First-principles data

Calculations on a Va$_{\mathrm{Se}}^{0}$ center (next to 3 Mn) in Mn$_{2}$ZrLiSe$_{6}$ (P$\bar{3}$m1, #164) (30-site supercell, all Δμ = 0 relative to the elemental phases) with DFT-r2SCAN (remark: doubtful: it includes the strain energy of another functional's geometry) yield an E$_{form}$ of 0.93 eV.
Calculations on an Al$_{\mathrm{Ru}}^{0}$ center (site 2 of 2) in Al$_{3}$CoRu$_{2}$ (P4/nmm, #129) (24-site supercell, all Δμ = 0 relative to the elemental phases) with GAM (remark: doubtful: it includes the strain energy of another functional's geometry) yield an E$_{form}$ of 0.41 eV.
With r2SCAN+SOC, we obtain for a neutral Sb interstitial in Pd3NiSb8 (R-3) (24-atom cell, from the pure elements) (remark: doubtful: it includes the strain energy of another functional's geometry) an E$_{form}$ of 2.58 eV.
With PET-OMat-S (machine-learned potential), we obtain for a Va$_{\mathrm{S}}^{0}$ center (site 6 of 9) in a sheet of ordered W$_{0.4}$Mo$_{0.6}$S$_{1.8}$Se$_{0.2}$ (30-site supercell, all Δμ = 0 relative to the elemental phases) an E$_{form}$ of 3.04 eV.
Calculations on a neutral Te vacancy (next to 2 Nb and 1 Re) in NbReS2Te2 (Imm2) (36-atom cell, from the pure elements) with DFT-PBEsol yield an E$_{form}$ of 2.02 eV.
Calculations on a Va$_{\mathrm{I}}^{0}$ center (next to 1 Mn and 2 Pb) in Mn$_{2}$PbI$_{6}$ (C2/m, #12) (36-site supercell, all Δμ = 0 relative to the elemental phases) with rVV10 yield an E$_{form}$ of 2.53 eV.
Calculations on a Te$_{\mathrm{i}}^{0}$ center in ordered Hg$_{0.4}$Zn$_{0.6}$Se$_{0.4}$Te$_{0.6}$ (Cm, #8) (30-site supercell, all Δμ = 0 relative to the elemental phases) with DFT-PBEsol yield an E$_{form}$ of 2.03 eV.
With DFT-PBEsol, we obtain for an Al$_{\mathrm{Pt}}^{0}$ center in Al$_{4}$NiPtCo$_{2}$ (R$\bar{3}$m, #166) (32-site supercell, all Δμ = 0 relative to the elemental phases) an E$_{form}$ of 2.29 eV.